r2SCAN run on PdAu (space group I4/mmm) finished: relative energy vs. P4/nmm ordering = -20.26 meV per atom
PW91 run on Nb₂CN (space group P4/mmm) (remark: doubtful: it includes the strain energy of another functional's geometry) finished: relative energy vs. P4/nmm ordering = 0.408 meV per atom
PBEsol run on AuGaTe₂ (space group Cmmm), P4/mmm-ordered, unlike-pair fraction 67% (remark: doubtful: it includes the strain energy of another functional's geometry) finished: relative energy vs. P4/nmm ordering = -4.365 meV per atom